Calculations on Cd3Zn5S8 in P3m1, No. 156 with PBE yield a calculated widest gap in the density of states around EF of 1.340 eV and a calculated E_LUMO − E_HOMO of 1.340 eV.
With PBEsol, we obtain for the (0001) surface of hexagonal VSi2 (12.6 Å film) a work function of 4.2 eV. In experiments on VSi2 (P6222), the work function is 3.2 eV (298 K).
With PBE+D3, we obtain for Rb2Se3 in Cmc21 a calculated E_gap of 0.7 eV.
With PBE, we obtain for V_Bi⁰ in BiFe2AlO6 in R3, No. 146 (40-atom cell, from the pure elements) (remark: doubtful) a formation enthalpy of 1.8 eV.
With PBE, we obtain for NiIn2 in I4/mcm, No. 140 (remark: doubtful) a near-Fermi-level density of states (DOS, window half-width ≈ 0.2 eV) of 0.461 states/eV per atom.
With PBEsol, we obtain for Al4P2AsSb in Pmm2, No. 25 a lattice constant a of 4.022 angstrom, a cell parameter along the b axis of 8.054 angstrom and a lattice constant c of 5.691 angstrom.
Calculations on the (110) surface of zinc-blende HgTe (9.4 Å film) with LDA yield an E_vac − E_CBM of 4.1 eV. As measured, HgTe (F-43m) has an electron affinity of 5.5 eV.
Calculations on the (100) surface of rutile VO2 in P42/mnm (9.2 Å film) with PBE yield a near-Fermi-level density of states (DOS, window half-width ≈ 0.2 eV) of 0.402 states/eV per atom, a spin polarization near the Fermi level of 97.93 % and a highest spin moment of any atom of 1.371 Bohr magnetons.
With PBEsol, we obtain for V_As⁰ in Nb2CAs MAX phase in P63/mmc, No. 194 (32-atom cell) a near-Fermi-level density of states (DOS, window half-width ≈ 0.4 eV) of 0.392 states/eV per atom.
With r2SCAN+D3(BJ), we obtain for Cl_S in 2H-WSSe (1 in 8) (remark: doubtful: the moment doesn't fit the electron count, so bands are partly filled on this k-mesh) a total spin moment ms of the cell of 0.664 Bohr magnetons and a highest spin moment of any atom of 0.159 Bohr magnetons.
Calculations on an ultrathin sheet of GeBi2Te4 in R-3m, No. 166 (2 layers) with vdW-DF-cx yield an ionization potential (IP) of 4.9 eV.
With PBE, we obtain for P substituting for O (next to 2 Ru and 1 W) in WRuO4 in Cmmm (12.5% P) a near-Fermi-level density of states (DOS, window half-width ≈ 0.4 eV) of 0.365 states/eV per atom.